First-principles data

crystal; case; method; remark; result
Ge(111):H (1 H per top Ge); etch step (*Ge)SiHCl2 + HCl(g) → *GeH + SiHCl3(g) (HCl breaking the last Si-Ge back bond), cell area 1.25 nm²; HSE06-D3(BJ)//r2SCAN+rVV10 with a ωB97M-V cluster correction; not checked against measurements; "reactant adsorption energy (negative if bound) -0.21 eV; relative energy of the separated products (separated reactants = 0) -0.36 eV; relative energy of the adsorbed product state (separated reactants = 0) -0.72 eV; energy required to desorb the volatile reaction product 0.36 eV"
clean Si(111)-(2×2) adatom reconstruction; "reaction Si3H8(g) → Si3H7* + H* (dissociative adsorption; Si3H7 goes to the Si rest atom and H to the Si adatom) at an adatom and the nearest rest atom (bare Si and bare Si), 1.54 nm² supercell"; rev-vdW-DF2//r2SCAN+rVV10; not checked against measurements; "adsorption energy before reaction (negative if bound) -0.51 eV; reaction energy relative to the separated reactants -2.05 eV"
bare InP(110); etch step COF2(g) → COF (on 1 P) + F (on 1 In) (COF2 breaking its C-F bond), 1.47 nm² cell; rev-vdW-DF2//r2SCAN+rVV10; "not checked against measurements; the adsorbed state is a chemically bound adduct; the path starts from an adduct"; adsorption energy before reaction (negative if bound) -0.62 eV
amorphous HfO2 with 6.7 F per nm²; ligand transfer F* + Sn(acac)2 → acac* + SnF(acac), which hands acac to a top Hf atom (originally bonded to 5 F and 1 O), 1.19 nm² cell; ωB97M-V//r2SCAN+rVV10; "not checked against measurements; one patch of a glass that a learned potential made; the surface is metastable, as it has a lower form"; "adsorption energy before reaction (negative if bound) -1.69 eV; ΔE_r from isolated reactants to desorbed products -0.71 eV; reaction energy with products still adsorbed, relative to the separated reactants -1.48 eV; reaction energy of the product desorption step 0.77 eV"
α-cristobalite SiO2(101) with a single-silanol density of 4.9 nm⁻²; "reaction O-WF5* + H2Se → O-WF4(SeH)* + HF (co-reactant's ligand exchange; following O-H* + WF6 → O-WF5* + HF; the grafted W is bonded to one O of the surface), cell area 1.63 nm²"; RPBE//r2SCAN+rVV10; not checked against measurements; "reactant adsorption energy (negative if bound) 0.04 eV; ΔE from infinitely separated reactants to infinitely separated products 0.78 eV; reaction energy ΔE at the best site sampled, with reactants and products at infinite separation 0.57 eV; relative energy of the adsorbed product state before desorption (separated reactants = 0) 0.68 eV; energy cost of releasing the product molecule from the surface into the gas phase 0.10 eV"
GaF3(01-12) surface at its five-coordinated site; "ligand transfer F* + SiCl4 → Cl* + SiFCl3, which hands Cl to a top Ga atom (originally bonded to 5 F; already with 1 Cl in place of as many F), 2.01 nm² supercell"; r2SCAN+rVV10; not checked against measurements; adsorption energy before reaction (negative if bound) -0.63 eV
β-Si3N4(0001) with OH and NH coverages of 6.0 and 6.0 nm⁻²; etch step (*N)2(*NH)SiF + HCl(g) → (*N)(*NH)SiClF + *NH (HCl breaking the Si-N back bond (to *N)), cell area 1.50 nm²; HSE06-D3(BJ)//r2SCAN+rVV10; "not checked against measurements; the surface is metastable, as it has a lower form"; reactant adsorption energy (negative if bound) -0.36 eV
otherwise clean GaP(110); "reaction H2(g) + Cl* → H* + HCl(g) (exchange with a surface group; the molecule's H atom bonds to the surface group's Cl atom, and the rest of the molecule stays on the surface) at a surface Ga atom, a neighbouring P bears H, 1.25 nm² cell"; r2SCAN+rVV10; "not checked against measurements; includes a rearrangement of the surface; that state lies past the path's highest saddle"; reactant adsorption energy (negative if bound) -0.14 eV
amorphous Si2N2O with 1.7 NH2, 3.4 OH and 3.4 NH per nm²; "etch step (*NH)(*O)SiF2 + H2O(g) → (*NH)SiF2(OH) + *OH (H2O breaking the Si-O back bond; once the site has reacted with 1 HF), at the Si that starts bonded to F at 1.58, F at 1.60, O at 1.62 and N at 1.68 Å, whose 1.62 Å bond breaks, 1.18 nm² cell"; rev-vdW-DF2//r2SCAN+rVV10; "not checked against measurements; one patch of a glass that a learned potential made; one site of one small amorphous model; the surface is metastable, as it has a lower form"; reactant adsorption energy (negative if bound) -0.64 eV
F-terminated bixbyite In2O3(111) (3.4 F nm⁻²); ligand transfer F* + SOCl2 → Cl* + SOFCl, which hands Cl to a top In atom (originally bonded to 3 O and 3 F), 1.78 nm² supercell; rev-vdW-DF2//r2SCAN+rVV10; "not checked against measurements; the reagent may bind far more strongly at the surface's O"; adsorption energy before reaction (negative if bound) -0.72 eV
clean α-Al2O3(1-102) surface; "etch step *AlCl2 + HCl(g) → *AlCl2-Cl + H (on 1 Cl) (HCl splitting its H-Cl bond; once the site has reacted with 2 HCl), cell area 1.22 nm²"; HSE06-D3(BJ)//r2SCAN+rVV10; not checked against measurements; reactant adsorption energy (negative if bound) -0.72 eV
H-terminated 4H-SiC(0001) (one H per surface Si atom); etch step (*C)3Si• + IF5(g) → (*C)3SiF + IF4(g) (the dangling bond taking F from IF5), cell area 0.98 nm²; HSE06-D3(BJ)//r2SCAN+rVV10; "not checked against measurements; on the hexagonally stacked one of this polytype's two terraces"; "reactant adsorption energy (negative if bound) -0.25 eV; relative energy of the separated products (separated reactants = 0) -2.62 eV; relative energy of the adsorbed product state (separated reactants = 0) -3.00 eV; energy required to desorb the volatile reaction product 0.38 eV"
InN(000-1) surface with hydrogen adatoms; reaction InCH3(g) + H* → InH(CH3)* (insertion in a surface bond) at a surface N atom, H on 3 of every 4 surface atoms, 1.30 nm² slab cell; RPBE//r2SCAN+rVV10; not checked against measurements; "adsorption energy before reaction (negative if bound) -0.56 eV; reaction energy relative to the separated reactants 0.12 eV"
(11-20)-oriented α-AlF3; ligand transfer F* + BCl3 → Cl* + BFCl2, which hands Cl to a top Al atom (originally bonded to 5 F), 1.39 nm² supercell; ωB97M-V//r2SCAN+rVV10; not checked against measurements; "adsorption energy before reaction (negative if bound) -1.29 eV; ΔE_r from isolated reactants to desorbed products -0.37 eV; reaction energy with products still adsorbed, relative to the separated reactants -1.06 eV; reaction energy of the product desorption step 0.69 eV"
bare GaAs(110); "reaction Zn(C2H5)2(g) → ZnC2H5* + C2H5* (dissociative adsorption; ZnC2H5 goes to the As atom and C2H5 to the Ga atom) at two bonded surface atoms (bare Ga and bare As), 1.35 nm² supercell"; rev-vdW-DF2//r2SCAN+rVV10; not checked against measurements; "adsorption energy before reaction (negative if bound) -0.71 eV; reaction energy relative to the separated reactants -1.29 eV"
MgF2 surface with (110) orientation; ligand transfer F* + SnCl4 → Cl* + SnFCl3, which hands Cl to a top Mg atom (originally bonded to 5 F), 1.58 nm² supercell; rev-vdW-DF2//r2SCAN+rVV10; not checked against measurements; "adsorption energy before reaction (negative if bound) -0.96 eV; reaction energy with products still adsorbed, relative to the separated reactants -0.46 eV; ΔE_rxn (separated reactants → separated products, lowest-energy surface configuration found) 1.24 eV"